formula, symmetry, case, method, theoretical band gap [eV]
tetragonal Cu8W, I4/mmm, keeping the WNi8 lattice, r²SCAN+rVV10, 0.00
monoclinic HgPb2O2Cl2, C2/m, -1.2% (010) biaxial strain, DFT (LDA), 1.96